Calculated properties

| Formula | Symmetry | System | Theory | Result |
|---|---|---|---|---|
| As1 P1 Pb2 | Amm2, no. 38 | - | PET-MAD-S 1.6 (machine-learned potential) | VRH shear modulus G 23.04 GPa; isotropic Young's modulus in the Voigt–Reuss–Hill (VRH) scheme 59.10 GPa; Poisson's ratio (Voigt–Reuss–Hill average) 0.283; isotropic aggregate V_P 3.047 km s⁻¹; aggregate shear-wave velocity V_S 1.677 km s⁻¹; Debye temperature from elastic constants 187.0 K |
| TiNbCo4 | R3m | - | PET-OMat-S (machine-learned potential) | VRH shear modulus G 104.9 GPa; isotropic Young's modulus in the Voigt–Reuss–Hill (VRH) scheme 266.7 GPa; ω_max(Γ) of the simulation cell 358.6 cm⁻¹; relative energy E_rel (reference: F-43m ordering) 2.954 meV/atom; Poisson's ratio (Voigt–Reuss–Hill average) 0.272; isotropic aggregate V_P 6.319 km s⁻¹ |
| In1 Sc1 Se2 | R-3m, no. 166 | - | PBEsol | VRH shear modulus G 28.07 GPa; isotropic Young's modulus in the Voigt–Reuss–Hill (VRH) scheme 70.13 GPa; elastic tensor component C11 84.20 GPa; elastic tensor component C12 22.90 GPa; elastic tensor component C13 29.49 GPa; elastic tensor component C33 88.17 GPa |
| Ti4CuTe8 | F-43m | - | PET-OMat-S (machine-learned potential) | VRH shear modulus G 18.94 GPa; isotropic Young's modulus in the Voigt–Reuss–Hill (VRH) scheme 48.98 GPa; elastic tensor component C11 65.10 GPa; elastic tensor component C12 26.58 GPa; elastic tensor component C44 18.73 GPa; Poisson's ratio (Voigt–Reuss–Hill average) 0.293 |
| Cd2 Hg2 Se1 Te3 | P3m1, no. 156 | - | MACE-MPA-0 (machine-learned potential) | VRH shear modulus G 12.18 GPa; isotropic Young's modulus in the Voigt–Reuss–Hill (VRH) scheme 32.72 GPa; elastic tensor component C11 53.60 GPa; elastic tensor component C12 31.25 GPa; elastic tensor component C13 21.09 GPa; elastic tensor component C33 58.28 GPa |
| Cd8 Se1 Te7 | Pmm2, no. 25 | - | MACE-MPA-0 (machine-learned potential) | VRH shear modulus G 12.07 GPa; isotropic Young's modulus in the Voigt–Reuss–Hill (VRH) scheme 32.36 GPa; Poisson's ratio (Voigt–Reuss–Hill average) 0.340; isotropic aggregate V_P 3.036 km s⁻¹; aggregate shear-wave velocity V_S 1.494 km s⁻¹; Debye temperature from elastic constants 151.4 K |
| CdB2O4 | I4/m | - | MACE-MPA-0 (machine-learned potential) | VRH shear modulus G 39.21 GPa; isotropic Young's modulus in the Voigt–Reuss–Hill (VRH) scheme 92.65 GPa; elastic tensor component C11 112.7 GPa; elastic tensor component C12 10.11 GPa; elastic tensor component C13 -18.29 GPa; elastic tensor component C33 293.8 GPa |
| Hf3TiP4 | P2/c | - | MACE-MPA-0 (machine-learned potential) | VRH shear modulus G 77.69 GPa; isotropic Young's modulus in the Voigt–Reuss–Hill (VRH) scheme 194.2 GPa; relative energy E_rel (reference: P-6m2 structure) 26.20 meV/atom; Poisson's ratio (Voigt–Reuss–Hill average) 0.250; isotropic aggregate V_P 5.202 km s⁻¹; aggregate shear-wave velocity V_S 3.005 km s⁻¹ |
| Au6 Li1 Mn1 | C2/m, no. 12 | - | MACE-MPA-0 (machine-learned potential) | VRH shear modulus G 28.79 GPa; isotropic Young's modulus in the Voigt–Reuss–Hill (VRH) scheme 79.55 GPa; Poisson's ratio (Voigt–Reuss–Hill average) 0.381; isotropic aggregate V_P 3.167 km s⁻¹; aggregate shear-wave velocity V_S 1.387 km s⁻¹; Debye temperature from elastic constants 180.4 K |
| C4 Mg1 N8 Zn3 | R-3m, no. 166 | - | BEEF-vdW | VRH shear modulus G 33.13 GPa; isotropic Young's modulus in the Voigt–Reuss–Hill (VRH) scheme 89.55 GPa; elastic tensor component C11 130.9 GPa; elastic tensor component C12 57.31 GPa; elastic tensor component C13 63.13 GPa |
| As4 Be1 Mg1 Pb1 Sn1 | C2, no. 5 | C2 order | MACE-MPA-0 (machine-learned potential) | VRH shear modulus G 19.86 GPa; isotropic Young's modulus in the Voigt–Reuss–Hill (VRH) scheme 53.30 GPa; ω_max(Γ) of the simulation cell 496.9 cm⁻¹; relative energy E_rel (reference: I-4 ordering) -7.469 meV/atom; Poisson's ratio (Voigt–Reuss–Hill average) 0.342; isotropic aggregate V_P 3.959 km s⁻¹ |
| Cu3Au-type Ni3Sn | - | - | PET-OMat-S (machine-learned potential) | VRH shear modulus G 74.62 GPa; isotropic Young's modulus in the Voigt–Reuss–Hill (VRH) scheme 194.2 GPa; elastic tensor component C11 234.9 GPa; elastic tensor component C12 126.4 GPa; elastic tensor component C44 92.37 GPa; Poisson's ratio (Voigt–Reuss–Hill average) 0.301 |
| Li4MnVP3O12 | P1 | - | PET-OMat-S (machine-learned potential) | VRH shear modulus G 39.85 GPa; isotropic Young's modulus in the Voigt–Reuss–Hill (VRH) scheme 102.7 GPa; Poisson's ratio (Voigt–Reuss–Hill average) 0.289; isotropic aggregate V_P 6.862 km s⁻¹; aggregate shear-wave velocity V_S 3.740 km s⁻¹; Debye temperature from elastic constants 548.4 K |
| Ga1 Ge2 Ni9 | I4/mmm, no. 139 | I4/mmm order with 67% unlike pairs | SevenNet-l3i5 (machine-learned potential) | VRH shear modulus G 69.32 GPa; isotropic Young's modulus in the Voigt–Reuss–Hill (VRH) scheme 185.3 GPa; ω_max(Γ) of the simulation cell 296.1 cm⁻¹; relative energy E_rel (reference: P4/mmm ordering) -1.085 meV/atom; Poisson's ratio (Voigt–Reuss–Hill average) 0.336; isotropic aggregate V_P 5.573 km s⁻¹ |
| Ca3 O3 Ta2 Te4 | P6_3, no. 173 | - | SevenNet-l3i5 (machine-learned potential) | VRH shear modulus G 12.03 GPa; isotropic Young's modulus in the Voigt–Reuss–Hill (VRH) scheme 32.88 GPa; elastic tensor component C11 56.81 GPa; elastic tensor component C12 32.48 GPa; elastic tensor component C13 33.54 GPa; elastic tensor component C33 58.30 GPa |
| ZrTi2Pt2NiGe3 | P1 | P1 order with 56% unlike pairs | PET-OMat-S+D3(BJ) (machine-learned potential) | VRH shear modulus G 68.14 GPa; isotropic Young's modulus in the Voigt–Reuss–Hill (VRH) scheme 178.7 GPa; ω_max(Γ) of the simulation cell 307.4 cm⁻¹; relative energy E_rel (reference: Cm ordering) -1.996 meV/atom; Poisson's ratio (Voigt–Reuss–Hill average) 0.312; isotropic aggregate V_P 5.200 km s⁻¹ |